| Compound | Symmetry | Method | Result |
|---|---|---|---|
| CsScCl4 | Pbcn | r2SCAN+rVV10 | NN Sc–Cl separation 2.40 Å; NN Cs–Cl separation 3.40 Å |
| Hf4MnPd15 | P4/mmm | r²SCAN | NN Hf–Pd separation 2.73 Å; NN Mn–Pd separation 2.80 Å; nearest-neighbour Pd–Pd distance 2.80 Å |
| YSc2Pt3 | P4/mmm | r²SCAN | NN Sc–Pt separation 2.81 Å; NN Y–Pt separation 3.05 Å |
| Gd6CoCl10 | P-1 | r2SCAN+rVV10 | NN Gd–Co separation 2.52 Å; NN Gd–Cl separation 2.67 Å |
| WMnPd6 | P4/mmm | r²SCAN | nearest-neighbour Pd–Pd distance 2.72 Å; NN W–Pd separation 2.72 Å; NN Mn–Pd separation 2.76 Å |
| Ti6Pt5Ga | C2/m | r²SCAN | NN Ti–Pt separation 2.77 Å; NN Ti–Ga separation 2.79 Å |
| V11Ir | Immm | r²SCAN | nearest-neighbour V–V distance 2.52 Å; NN V–Ir separation 2.59 Å |
| NdPtGa | Pnma | r²SCAN | NN Pt–Ga separation 2.63 Å; NN Nd–Pt separation 2.98 Å |
| Ag5Cd8 | I-43m | r²SCAN | NN Ag–Cd separation 2.85 Å |
| Ca4Pd3Au | P4/mmm | r²SCAN | NN Ca–Pd separation 3.04 Å; NN Ca–Au separation 3.08 Å |
| BaCa2Zn2 | P21/m | r²SCAN | nearest-neighbour Zn–Zn distance 2.54 Å; NN Ca–Zn separation 3.00 Å; NN Ba–Zn separation 3.44 Å |
| K2Np3O8(TeO3)2 | P-1 | r²SCAN | NN Np–O separation 1.79 Å; NN Te–O separation 1.87 Å; NN K–O separation 2.77 Å |
| Cs3NdMo3O12 | Pnma | r²SCAN | NN Mo–O separation 1.74 Å; NN Nd–O separation 2.36 Å; NN Cs–O separation 3.02 Å |
| NaNpSe2 | R-3m | r2SCAN+rVV10 | NN Np–Se separation 2.95 Å; NN Na–Se separation 3.03 Å |
| Ge2ON2 | Imm2 | r²SCAN | NN Ge–O separation 1.76 Å; NN Ge–N separation 1.83 Å |
| Cu7Al3 | C2/m | r²SCAN | NN Cu–Al separation 2.51 Å; nearest-neighbour Cu–Cu distance 2.54 Å |